crystal & method & remark & result \\
\hline
gas-phase reaction CH2CCHC(CH2)OH → CH2CCCCH2 + H2O & transition-state theory on ωB97M(2)//PBE0-D3(BJ) with Lindemann falloff & the same calculation in ωB97M-V missed its lab check on main-group rates & log10 of the rate constant in s⁻¹ at 300 °C in 100 Pa of N2 -15.9 \\
Pt migration along the Σ9 (221)[1-10] symmetrical tilt grain boundary in fcc Cu & PBEsol & the same calculation in r2SCAN missed its lab check & relative energy of substitutional Pt, referenced to the most stable Pt state there 0.00 eV; energy of the Pt–vacancy complex on Cu sites above the most stable Pt configuration there 0.47 eV; excess energy of interstitial or interstitialcy Pt over the most favorable Pt state there 0.97 eV \\